First-principles data

monolayer NbOFCl in the NbOI2 structure, F on the upper side and Cl on the lower side, coherent polarization reversal at fixed lattice
functional: r2SCAN+rVV10
remark: not checked against measurements
ferroelectric switching barrier: 5.95 meV per 8-atom cell

monolayer of NbOI2-type NbOClI (Cl and I on alternate bridges, with the metals paired across Cl), coherent polarization reversal at fixed lattice
functional: r2SCAN+rVV10
remark: not checked against measurements
ferroelectric switching barrier: 11.79 meV per 8-atom cell

monolayer NbOBr2 in the NbOI2 structure, at +2% strain along the halogen-bridged axis with the other axis held, uniform polarization reversal at fixed lattice
functional: HSE06 on r2SCAN+rVV10 geometries
remark: not checked against measurements; not at this method's own saddle
ferroelectric switching barrier: 33.61 meV per 8-atom cell